| crystal | symmetry | system | theory | remark | M$_{tot}$ per cell [μB] | largest local spin magnetic moment μ$_{spin}$ [μB] |
|---|---|---|---|---|---|---|
| Zr3GeO8 | I-42m | Sr substituting for Zr (8-fold site), 1 in 6 | r2SCAN+D3(BJ)-ATM | - | 2 | 0.347 |
| Ca$_2$SnS$_4$ | Pbam, orthorhombic | neutral Sn vacancy defect, 28 atoms/cell | GGA-PBEsol | doubtful: the moment doesn't fit the electron count, so bands are partly filled on this k-mesh | 1.394 | 0.274 |
| MgCr2O4 | I41/amd | Cd substituting for Cr, 1 in 8 | optB88-vdW | doubtful: the moment doesn't fit the electron count, so bands are partly filled on this k-mesh | 2.522 | 2.577 |
| Zn3SSe2 | I-4m2 | As substituting for Se, 1 in 10 | r2SCAN+D3(BJ)-ATM | - | 1 | 0.255 |
| TiSnPt$_2$S$_8$ | P3m1, trigonal | neutral Sn self-interstitial, 36 atoms/cell | LDA | doubtful: the moment doesn't fit the electron count, so bands are partly filled on this k-mesh | 1.058 | 0.262 |
| KHO | P21/c | neutral Cu interstitial, 24-atom cell | mBEEF | - | 1 | 0.229 |
| MgInGaO$_4$ | Imma, orthorhombic | Zn substituting for In, 1 out of 4 | GGA-PBEsol | - | 0.999 | 0.146 |
| MgLa$_2$VO$_6$ | R$\bar{3}$, rhombohedral | neutral vanadium on the La site, 30 atoms/cell | TASK | - | 5 | 2.132 |
| KCu2BiCl6 | P-1 | neutral Cu vacancy, 30-atom cell | r²SCAN | - | 1 | 0.195 |
| strontium gallate (SrGa$_2$O$_4$) | Ama2, orthorhombic | neutral O self-interstitial, 42 atoms/cell | LDA | - | 2 | 1.241 |
| MgCd$_2$HgS$_4$ | I$\bar{4}$2m, tetragonal | As substituting for S, 1 out of 16 | HSE06 | doubtful | 1 | 0.379 |
| HgFeC$_4$N$_4$S$_4$ | I$\bar{4}$, tetragonal | B substituting for C, 25% B doping | HLE17 | - | 4.996 | 3.784 |